When a Cl-for-S substitution in rhombohedral DyRbS2 (R-3m) (at the allowed chemical potentials that minimize its formation energy) is calculated with r2SCAN+rVV10 with HSE06 band edges, the formation energy in the +1 charge state with the Fermi level at the valence band maximum is -1.93 eV and the formation energy in the 0 charge state with the Fermi level at the valence band maximum is 1.21 eV.
When a Ru interstitial in hexagonal RuMg2LiH7 (P6_3/mmc) (host decomposition products as atomic reservoirs) is calculated with r2SCAN with HSE06 band edges, the formation energy in the +4 charge state with the Fermi level at the valence band maximum is -6.62 eV, the formation energy in the +3 charge state with the Fermi level at the valence band maximum is -4.09 eV, the formation energy in the +2 charge state with the Fermi level at the valence band maximum is -2.73 eV, the formation energy in the +1 charge state with the Fermi level at the valence band maximum is 0.05 eV, the formation energy in the 0 charge state with the Fermi level at the valence band maximum is 3.36 eV and the formation energy in the -1 charge state with the Fermi level at the valence band maximum is 7.27 eV.
We ran r2SCAN with HSE06 band edges on interstitial H in monoclinic CdMg5O6 (C2/m) (at the allowed chemical potentials that minimize its formation energy) and found that its formation energy in the +1 charge state with the Fermi level at the valence band maximum is -0.59 eV and its formation energy in the -1 charge state with the Fermi level at the valence band maximum is 7.28 eV.
When a N-for-O substitution in 6H-perovskite MgBa3Sb2O9 (6h site at (0.52, 0.04, 0.25), under the most favorable growth conditions for the defect) is calculated with r2SCAN with HSE06 band edges, the formation energy in the +1 charge state with the Fermi level at the valence band maximum is 2.43 eV, the formation energy in the 0 charge state with the Fermi level at the valence band maximum is 3.06 eV and the formation energy in the -1 charge state with the Fermi level at the valence band maximum is 5.18 eV.
We ran r2SCAN with HSE06 band edges on Sb vacancy in Bi2CuSbO6 (P21/c) (in the growth that favours it most) (remark: further charges may be stable) and found that its formation energy in the -4 charge state with the Fermi level at the valence band maximum is 5.84 eV and its formation energy in the -5 charge state with the Fermi level at the valence band maximum is 7.38 eV.
We ran r2SCAN with HSE06 band edges on a Zn vacancy in tetragonal ZnSr2N2 (I4/mmm) (at the allowed chemical potentials that minimize its formation energy) and found that its formation energy in the +4 charge state with the Fermi level at the valence band maximum is -0.45 eV, its formation energy in the +3 charge state with the Fermi level at the valence band maximum is -0.72 eV, its formation energy in the +2 charge state with the Fermi level at the valence band maximum is -0.48 eV, its formation energy in the +1 charge state with the Fermi level at the valence band maximum is 0.43 eV, its formation energy in the -1 charge state with the Fermi level at the valence band maximum is 4.01 eV and its formation energy in the -2 charge state with the Fermi level at the valence band maximum is 5.16 eV.
We ran r2SCAN with HSE06 band edges on Pr on La's site in cubic La2O3 (Ia-3) (site 24d at 0.28 0 0.25, in the growth that favours it most) (remark: further charges may be stable) and found that its formation energy in the 0 charge state with the Fermi level at the valence band maximum is -0.01 eV and its formation energy in the -1 charge state with the Fermi level at the valence band maximum is 4.63 eV.
When a C-for-P substitution in monoclinic KSi2P3 (C2/c) (Wyckoff site 8f, x = 0.15, y = 0.32, z = 0.82, optimal growth conditions for forming this defect) is calculated with r2SCAN with HSE06 band edges (remark: further charges may be stable), the formation energy in the +1 charge state with the Fermi level at the valence band maximum is 2.32 eV, the formation energy in the 0 charge state with the Fermi level at the valence band maximum is 1.75 eV and the formation energy in the -1 charge state with the Fermi level at the valence band maximum is 2.54 eV.
When a Li interstitial in β-LiAsSe2 (at the allowed chemical potentials that minimize its formation energy) is calculated with r2SCAN with HSE06 band edges, the formation energy in the +1 charge state with the Fermi level at the valence band maximum is -0.10 eV and the formation energy in the 0 charge state with the Fermi level at the valence band maximum is 1.17 eV.
When a Ge-for-As substitution in alpha-As2Te3 (Wyckoff 4i, x = 0.29, y = 0, z = 0.86, growth conditions giving the defect its lowest formation energy) is calculated with r2SCAN+rVV10 with HSE06 band edges (remark: further charges may be stable), the formation energy in the 0 charge state with the Fermi level at the valence band maximum is 0.48 eV and the formation energy in the -1 charge state with the Fermi level at the valence band maximum is 0.57 eV.
We ran r2SCAN+rVV10 with HSE06 band edges on S on Br's site in IrTe6Br3 (R-3c) (in equilibrium with the phases into which the crystal would decompose) (remark: further charges may be stable) and found that its formation energy in the +1 charge state with the Fermi level at the valence band maximum is 1.01 eV, its formation energy in the 0 charge state with the Fermi level at the valence band maximum is 0.89 eV and its formation energy in the -1 charge state with the Fermi level at the valence band maximum is 1.45 eV.
We ran r2SCAN with HSE06 band edges on a Mg vacancy in orthorhombic HgMg3O4 (Cmmm) (Wyckoff 4f, x = 0.25, y = 0.25, z = 0.5, chemical potentials from the competing phases the host would decompose into) (remark: further charges may be stable) and found that its formation energy in the -1 charge state with the Fermi level at the valence band maximum is 1.73 eV and its formation energy in the -2 charge state with the Fermi level at the valence band maximum is 2.39 eV.
When Mg on Al's site in Al2S3 (I41/amd) (site 8e at 0 0.25 0.2, in the growth that favours it most) is calculated with r2SCAN with HSE06 band edges (remark: further charges may be stable), the formation energy in the 0 charge state with the Fermi level at the valence band maximum is 0.90 eV and the formation energy in the -1 charge state with the Fermi level at the valence band maximum is 1.45 eV.
When a C-for-As substitution in tetragonal In2CdGeAs4 (I-42m) (at the allowed chemical potentials that minimize its formation energy) is calculated with r2SCAN+rVV10 with HSE06 band edges, the formation energy in the 0 charge state with the Fermi level at the valence band maximum is 3.07 eV and the formation energy in the -1 charge state with the Fermi level at the valence band maximum is 3.09 eV.
When an I-for-Se substitution in monoclinic In3AsSe3 (Cm) (2a site (0.18, 0, 0.09), most favorable growth conditions for the defect) is calculated with r2SCAN+rVV10 with HSE06 band edges, the formation energy in the +1 charge state with the Fermi level at the valence band maximum is -0.13 eV, the formation energy in the 0 charge state with the Fermi level at the valence band maximum is 0.76 eV and the formation energy in the -1 charge state with the Fermi level at the valence band maximum is 2.40 eV.
When interstitial Se in Zn2TeSe (Cm) (in the growth that favours it most) is calculated with r2SCAN+rVV10 with HSE06 band edges, the formation energy in the +2 charge state with the Fermi level at the valence band maximum is 2.31 eV, the formation energy in the +1 charge state with the Fermi level at the valence band maximum is 2.65 eV, the formation energy in the 0 charge state with the Fermi level at the valence band maximum is 2.74 eV, the formation energy in the -1 charge state with the Fermi level at the valence band maximum is 5.01 eV and the formation energy in the -2 charge state with the Fermi level at the valence band maximum is 6.92 eV.